Computed values

When a surface O atom (bonded to H and Hf, and to Ge of the adsorbate; 0.1 Å below the adsorbate-free surface's top heavy atom; one of 2 alike) beside intact adsorbed GeCl4 on OH-terminated amorphous HfO₂ (6.7 OH nm⁻²) (coverage 0.84 per nm²) is calculated with r2SCAN on r2SCAN+rVV10 geometries (remark: one small patch, and a learned potential made the glass; at best metastable, as a reacted form is lower), the initial-state Bader charge of O (no core hole) is -1.32 e, the Bader charge on O in the core-hole state, including the charge of the hole is -0.83 e and the spread of initial-state O 1s binding-energy shifts over like sites (maximum minus minimum) is 0.11 eV.